First-principles data

[r2SCAN+rVV10] cubic HoMg(111) on top of InSe(0001) (P63/mmc) (remark: this method failed a lab check: work of separation): work of separation (WoS) = 2.60 J m⁻²
[r2SCAN+rVV10] orthorhombic SrHfO3(001) on top of rhombohedral Ba2BiSbO6(10-14): work of separation (WoS) = 2.39 J m⁻², minimum distance across the interface d_min = 2.04 Å, interfacial dipole shift = -0.09 eV
[r2SCAN+rVV10] cubic VIr3(110) on top of cubic PbSe(110) (remark: this method failed a lab check: work of separation): work of separation (WoS) = 2.33 J m⁻²
[r2SCAN+rVV10] CuPd(110) on NbB(010) (CrB structure): interfacial cleavage energy = 4.23 J m⁻², adhesion energy W_ad (capped at twice the metal's surface energy) = 3.90 J m⁻², angle of contact = 0 °, interfacial separation = 2.21 Å
[r2SCAN+rVV10] cubic SrTiO3(110) on top of cubic TlBr(110): work of separation (WoS) = 0.86 J m⁻², minimum distance across the interface d_min = 2.76 Å, interfacial dipole shift = 0.22 eV
[r2SCAN+rVV10] cubic Cr3Si(110) on top of orthorhombic MoGe2(001): work of separation (WoS) = 5.17 J m⁻², minimum distance across the interface d_min = 2.38 Å, contact potential difference Φ(Cr3Si) − Φ(MoGe2) = -0.14 eV
[r2SCAN+rVV10] Rh(111)/LaAlO3(10−10) (remark: this method failed a lab check: a work of adhesion's change between two substrates): interfacial cleavage energy = 1.35 J m⁻², adhesion energy W_ad (capped at twice the metal's surface energy) = 1.35 J m⁻², angle of contact = 120 °
[r2SCAN+rVV10] Sn(100)/N-terminated Ta2N(11−21): interfacial cleavage energy = 1.21 J m⁻², adhesion energy W_ad (capped at twice the metal's surface energy) = 1.19 J m⁻², interfacial separation = 1.99 Å
[r2SCAN+rVV10] CuPd(110) on TaN(10−10) (tungsten carbide structure): interfacial cleavage energy = 2.31 J m⁻², adhesion energy W_ad (capped at twice the metal's surface energy) = 2.31 J m⁻², angle of contact = 79 °, interfacial separation = 1.95 Å
[r2SCAN+rVV10] hexagonal Hf3Al3C5(0001) on top of hexagonal AlTi4N3(0001): work of separation (WoS) = 3.43 J m⁻², minimum distance across the interface d_min = 2.67 Å, contact potential difference Φ(Hf3Al3C5) − Φ(AlTi4N3) = -2.04 eV
[r2SCAN+rVV10] cubic Rb2PtCl6(111) on top of rhombohedral Bi2Se3(0001): work of separation (WoS) = 0.22 J m⁻², minimum distance across the interface d_min = 3.40 Å, interfacial dipole shift = -0.17 eV
[r2SCAN+rVV10] Nb(110) on HfSi2(111) (C49 structure) (remark: this method failed its lab check): interfacial cleavage energy = 3.86 J m⁻², adhesion energy W_ad (capped at twice the metal's surface energy) = 3.86 J m⁻², angle of contact = 56 °